First-principles data

Q: What does HSEsol give for the (010) surface of ScGaAlN3 [Imm2] (4.4 Å film)?
A: The electron affinity is 2.14 eV.